Computed values

Formula  Symmetry  Case  Theory  Remark  Result
ZnAlGaSeTe3  P1  -  PBEsol+D3(BJ)  -  electron effective mass m* 0.35 m₀
CoCu<sub>4</sub>NiAl<sub>6</sub>  #10  -  MACE-MPA-0 (machine-learned potential)  -  cell volume per atom 12.6 Å3/atom
MnCo<sub>5</sub>Ga<sub>6</sub>  #71  (001) face, film thickness 18.0 Å  MACE-MPA-0 (machine-learned potential)  -  surface energy γ 1.43 J m⁻²
Fe<sub>3</sub>Co<sub>4</sub>Ge  #123  substitutional Pt impurity at the Co site, 1 out of 16  r2SCAN+rVV10  -  N(E) within ~0.4 eV of E<sub>F</sub> 0.390 states/eV per atom; spin polarization near the Fermi level -25.25 %; net spin magnetization integrated over the cell 63.05 μ_B; largest on-site spin moment 3.195 μ_B
Mg<sub>2</sub>Zn<sub>4</sub>Se<sub>5</sub>Te  #8  -  HSE06 hybrid DFT  -  calculated VBM–CBM gap 2.09 eV
YHfCoAs<sub>2</sub>  #186  -  r2SCAN meta-GGA  -  formation enthalpy -1.19 eV atom⁻¹
SnS2  C2/m  P substituting for S, 1 in 24  r2SCAN+D3(BJ)  -  ΔE<sub>sub</sub> 1.94 eV
Sc<sub>2</sub>NiIn<sub>8</sub>  #123  neutral B at an interstitial site, 33-atom supercell, referenced to the pure elements  HSE06 hybrid DFT  doubtful: it includes the strain energy of another functional's geometry  formation enthalpy 2.11 eV